Simulation summary

We ran EAM (force field) on the (110) surface of Ta4W3Mo4 (C2/m) (8.9 Å thick film) and found that its surface formation energy is 2.38 J/m2.
When the (10-11) surface of Cu2SnP2 (P-3m1) (11.8 Å thick film) is calculated with SOGGA, the electron work function is 4.46 eV.
When Sc5SbSe4 (Immm) is calculated with r2SCAN, the volume is 21.4 Å³/atom.
When the (001) surface of Ca4PtAu (C2/c) (10.9 Å thick film) is calculated with HSE06 (remark: doubtful: it includes the strain energy of another functional's geometry), the surface formation energy is 0.68 J/m2.
When the (001) surface of TaAsTe (Immm) (19.3 Å film) is calculated with MS0, the electron work function is 4.81 eV.
We ran PBEsol on tin substituting for silicon (site 1 of 2) in Zr2Si (dizirconium silicide) (P31m) (1 out of 9) and found that its electronic density of states near the Fermi level (within about 0.4 eV) is 0.812 states/eV per atom.
When the (100) surface of BaPtGa (P4/nmm) (9.3 Å film) is calculated with HSE12s (remark: doubtful: it includes the strain energy of another functional's geometry), the surface formation energy is 0.62 J/m2.
When RbPt2S3 (R-3m) is calculated with HSE06, the CBM effective mass is 0.50 mₑ.
When the (11-20) surface of ScPt4Al3 (R-3m) (6.4 Å thick film) is calculated with PBEsol, the electronic density of states near the Fermi level (within about 0.2 eV) is 0.420 states/eV per atom.
We ran PET-OMat-S (machine-learned potential) on BaNi2P3 (P2_1/c) and found that its G_VRH is 32.12 GPa, its Hill-averaged Young's modulus is 84.34 GPa, its highest Γ-point phonon frequency of the simulation cell is 432.2 cm⁻¹, its Poisson's ratio (Hill) is 0.313, its longitudinal sound speed in the polycrystalline material is 4.971 km/s and its transverse wave speed c_T in a polycrystalline solid is 2.593 km/s.
We ran HSE06 on zinc substituting for titanium in Ti2Ag (I4/mmm) (1 out of 18) and found that its electronic density of states near the Fermi level (within about 0.4 eV) is 0.419 states/eV per atom.
We ran HSE06 on the (11-20) surface of LaYGa2Al2 (P-3m1) (8.6 Å thick film) and found that its electron work function is 3.99 eV.
We ran r2SCAN on lutetium substituting for calcium in CaTi2O4 (Cmcm) (1 out of 6) and found that its electronic density of states near the Fermi level (within about 0.4 eV) is 0.434 states/eV per atom.
When Ag2TlInS4 (I-4) is calculated with LDA, the formation energy from the elements is -0.36 eV/atom.
When antimony substituting for silicon (site 5 of 5) in ordered RuGe0.125Si0.875 (P4/mmm) (7.14% Sb substitution) is calculated with MGGAC, the electronic density of states near the Fermi level (within about 0.4 eV) is 0.191 states/eV per atom.
We ran HSE06 on the (010) surface of PtNi4CuAl4 (Amm2) (3.8 Å thick film) and found that its theoretical bandgap energy is 0.00 eV.